crystal & case & functional & remark & result \\
\hline
interstitial hydrogen in low-density amorphous InGaZnO4 (4.75 g/cm³) & averaged across samples, EF at the CBM, relative to half the H2 energy & r2SCAN & a learned potential made the glass; not checked against measurements & min. E_f over sites (charge state +1) -1.13 eV; formation energy E_f at the most favorable site for charge -1, with the -1 state restricted to the hydride 0.29 eV \\
Q³ α-cristobalite SiO2(101) surface (4.9 SiOH nm⁻²) & band of the O-H stretch of weakly hydrogen-bonded OH bonded to Si (3 modes per cell) at the reacting site before the step O-H* + Si(nPr)(OMe)3 → O-Si(nPr)(OMe)2* + MeOH, 1.6 nm² per periodic cell & PBEsol & not checked against measurements & IR band intensity per simulation cell (electric field along the surface normal) 43 km/mol \\